Calculated properties

hybrid DFT (HSE06) predicts that a neutral V-on-Cr antisite in V2CrGaO6 (R3) (40-atom cell) has a theoretical largest gap near EF of 2.502 eV, a theoretical electronic gap between occupied and empty levels of 2.502 eV, a total magnetic moment per cell of 5 Bohr magnetons and a max. atomic spin moment ms of 2.541 Bohr magnetons.
HSE06+D3(BJ) gives I at the Te position (site 1 of 3) in triclinic ordered MoSe1.25Te0.75 (P1, No. 1) (1 out of 6) (remark: doubtful: a missing or small moment may come from starting with too little spin, or none) a theoretical largest gap near EF of 0.735 eV and a theoretical electronic gap between occupied and empty levels of 0.000 eV.
PBE0-1/3 gives Hf at the Nb position (site 2 of 4) in triclinic VNb4O12 (P1, No. 1) (1 out of 8) a theoretical largest gap near EF of 4.702 eV, a theoretical electronic gap between occupied and empty levels of 4.702 eV, a total magnetic moment per cell of 1 Bohr magnetons and a max. atomic spin moment ms of 0.815 Bohr magnetons.
HSE06+D3(BJ) gives Te at the Se position (site 2 of 3) in trigonal WMo2S3Se3 (P3m1, No. 156) (1 out of 12) a theoretical largest gap near EF of 1.162 eV and a theoretical electronic gap between occupied and empty levels of 1.162 eV.